First-principles data

intermetallic Zr<sub>2</sub>Ag (I4/mmm), uniaxial strain ε = +1% along [100]
functional: PBE
density of states within about 0.2 eV of the Fermi level: 0.608 states/eV per atom
mean Fermi velocity: 4.060 10⁵ m/s
energy relative to the unstrained cell: 0.441 meV/atom
uniaxial stress, positive in tension: 0.853 GPa

Ga5Al3Se8 (P3m1), -1% biaxial strain in the (0001) plane
functional: PET-OMat-S+D3(BJ) (machine-learned potential)
energy relative to the unstrained cell: 1.775 meV/atom
mean in-plane stress, positive in tension: -1.206 GPa

FeCo9 (P-6m2)
functional: PBEsol
remark: doubtful: it includes the strain energy of another functional's geometry
formation energy: 0.03 eV/atom

CrH2 (Fm-3m)
functional: r2SCAN
remark: not the ground state; doubtful
net magnetic moment: 1.06 μB/atom

BaPb<sub>7</sub>Zn<sub>4</sub>S<sub>12</sub> (barium lead zinc sulfide) (Pm)
functional: revTPSS
mean electron effective mass: 0.30 m_e

BaSrHfSnO<sub>6</sub> (Pmmm), uniaxial strain ε = +0.8% along [010]
functional: r2SCAN+SOC
volume: 14.0 Å³/atom

ordered Mg<sub>0.25</sub>Cd<sub>0.75</sub>S (Amm2), uniaxially strained by -4.5% along [001], zero transverse strain
functional: PBE
calculated smallest direct gap: 1.522 eV

intermetallic AuIn<sub>3</sub> (C2/m), ε<sub>biax</sub> = -2.25% in the (001) plane, all other strains zero
functional: PBEsol
mean distance to the nearest neighbour: 2.852 Å
shortest distance from In to its first shell of neighbours: 2.780 Å
longest distance from In to its first shell of neighbours: 3.495 Å

Sr<sub>2</sub>TiRuO<sub>6</sub> (strontium titanium ruthenium oxide) (I4/m), -0.8% (001) biaxial strain
functional: PBEsol
energy relative to the unstrained cell: 1.901 meV/atom
mean in-plane stress, positive in tension: -2.844 GPa

CaHfTa<sub>2</sub>O<sub>8</sub> (calcium hafnium tantalum oxide) (P2), uniaxial strain ε = -1.6% along [001]
functional: optB88-vdW
volume: 12.4 Å³/atom

Ga2AlN3 (Imm2), +2% uniaxial strain along [010]
functional: PBEsol
remark: without LO-TO splitting
highest zone-center phonon frequency: 681 cm-1

Y3VO6 (Cmc21)
functional: PBE+U
net magnetic moment: 0.20 μB/atom

TiGaO3 (R3c)
functional: PBEsol
net magnetic moment: 0.20 μB/atom

rutile TiO2 (P42/mnm), +1.2% biaxial strain in the (110) plane
functional: GFN1-xTB (tight binding)
hole mass (harmonic mean over directions): 0.836 m_e
energy relative to the unstrained cell: 2.910 meV/atom
mean in-plane stress, positive in tension: 4.102 GPa
experimental value: unstrained TiO2 (anatase, I41/amd): hole mass 0.8 m_e

Ti<sub>2</sub>PtNiGe<sub>2</sub> (titanium platinum nickel germanide) (P-4m2)
functional: GW (G0W0 from PBE)
calculated band gap: 0.63 eV

rhombohedral BaTiO<sub>3</sub>
functional: r2SCAN0
calculated smallest direct gap: 5.585 eV
experimental value: BaTiO3 (tetragonal, P4mm): smallest direct gap 3.05 eV (single crystal, 298 K, from k^2 extrapolation, optical absorption edge)